Calculated properties

Crystal & Space group & Case & Functional & Remark & Saddle-point energy relative to the initial state [eV] \\
\hline
Nb (niobium metal) & Im-3m & vacancy-mediated jump of one Ag solute atom into an adjacent vacant Nb site, jump vector (0.5, 0.5, 0.5) in fractional coordinates, jump length 2.86 Å & RPBE & not checked against measurements & 0.81 \\
Mo & Im-3m & jump of one solute Cu atom into a neighboring Mo vacancy, 2.73 Å jump with fractional vector 0.5, 0.5, 0.5 & r²SCAN & not checked against measurements & 0.62 \\